Computed values

Mn2Ag3Al (P4mm) by DFT (PBEsol) → ρ 8.358 g/cc, mean nearest-neighbor separation 2.702 angstrom, a-axis lattice constant 2.834 angstrom, cell length c 11.39 angstrom, ⟨d⟩ from the Ag site to its 10 NNs 2.813 angstrom
Hg₃Ti₉CN₂ (#164) by r2SCAN meta-GGA → ρ 8.159 g/cc, mean nearest-neighbor separation 2.259 angstrom, a-axis lattice constant 5.905 angstrom, cell length c 7.228 angstrom, ⟨d⟩ from the Hg site to its 12 NNs 2.952 angstrom
Ru₅Ag₄ (#139) by r2SCAN meta-GGA → ρ 11.41 g/cc, mean nearest-neighbor separation 2.674 angstrom, a-axis lattice constant 2.732 angstrom, cell length c 36.54 angstrom, average distance from the Ru site to the atoms in its nearest-neighbour shell 2.834 angstrom
Ni₃Pt₄IrSi₄ (#6) by r2SCAN meta-GGA → ρ 13.44 g/cc, mean nearest-neighbor separation 2.327 angstrom, a-axis lattice constant 5.944 angstrom, unit-cell edge length b 3.705 angstrom, cell length c 7.078 angstrom, β angle of the conventional unit cell 92.09 degrees
Hf₃Sn₃C₄Ge₂ (#25) by r2SCAN meta-GGA → ρ 7.731 g/cc, mean nearest-neighbor separation 2.276 angstrom, a-axis lattice constant 3.658 angstrom, unit-cell edge length b 3.806 angstrom, cell length c 16.74 angstrom, average distance from the Hf site to the atoms in its nearest-neighbour shell 2.179 angstrom
AlWMo₂ (#123) by r2SCAN meta-GGA → ρ 10.78 g/cc, mean nearest-neighbor separation 2.720 angstrom, a-axis lattice constant 3.274 angstrom, cell length c 5.784 angstrom, ⟨d⟩ from the Mo site to its 14 NNs 2.909 angstrom
V₂TiSrO₈ (#164) by r2SCAN meta-GGA → ρ 3.452 g/cc, mean nearest-neighbor separation 1.797 angstrom, a-axis lattice constant 5.499 angstrom, cell length c 6.712 angstrom, ⟨d⟩ from the Ti site to its 6 NNs 1.940 angstrom
Ga₂ZrHf (#5) by r2SCAN meta-GGA → ρ 9.053 g/cc, mean nearest-neighbor separation 2.655 angstrom, a-axis lattice constant 20.27 angstrom, unit-cell edge length b 5.443 angstrom, cell length c 5.443 angstrom, β angle of the conventional unit cell 90.00 degrees
SnAg₂MgTe₃Se (#40) by r2SCAN meta-GGA → ρ 5.328 g/cc, mean nearest-neighbor separation 2.687 angstrom, a-axis lattice constant 8.989 angstrom, unit-cell edge length b 8.862 angstrom, cell length c 12.84 angstrom
Hg₂GeS₄ (#121) by HSE06 hybrid DFT → ρ 5.559 g/cc, mean nearest-neighbor separation 2.317 angstrom, a-axis lattice constant 5.940 angstrom, cell length c 10.19 angstrom, ⟨d⟩ from the S site to its 3 NNs 2.449 angstrom
TlScSe₂O₈ (#164) by HSE06 hybrid DFT → ρ 4.088 g/cc, mean nearest-neighbor separation 1.801 angstrom, a-axis lattice constant 5.510 angstrom, cell length c 8.270 angstrom, ⟨d⟩ from the Se site to its 4 NNs 1.632 angstrom
Ba2NiLi3Si2 (P3m1) by r2SCAN meta-GGA → ρ 3.778 g/cc, mean nearest-neighbor separation 2.652 angstrom, a-axis lattice constant 4.359 angstrom, cell length c 10.96 angstrom, ⟨d⟩ from the Li site to its 6 NNs 2.577 angstrom